tungsten disilicide (I4/mmm, no. 139), He$_{\mathrm{i}}$ migration, He in 1-fold W coordination at the rate-determining saddle point for three-dimensional diffusion / DFT (r2SCAN) / vibrational energy ħω of He in the fixed host (lower of two modes across the path) 77 meV / vibrational energy ħω of He in the fixed host (higher of two modes across the path) 185 meV
nickel disilicide (Fm-3m, no. 225), He$_{\mathrm{i}}$ migration, helium kicking out lattice Si, top saddle of the three-dimensional diffusion network, He next to 4 Si and 3 Ni, host Si pushed off their sites / DFT (r2SCAN) / vibrational energy ħω of He in the fixed host (lower of two modes across the path) 82 meV / vibrational energy ħω of He in the fixed host (higher of two modes across the path) 90 meV
ruthenium oxide (P4$_{2}$/mnm, no. 136), He$_{\mathrm{i}}$ migration, He surrounded by 4 O and 3 Ru at the rate-determining saddle point for three-dimensional diffusion / DFT (r2SCAN) (remark: run without spin, though r2SCAN would give the crystal moments) / vibrational energy ħω of He in the fixed host (lower of two modes across the path) 132 meV / vibrational energy ħω of He in the fixed host (higher of two modes across the path) 134 meV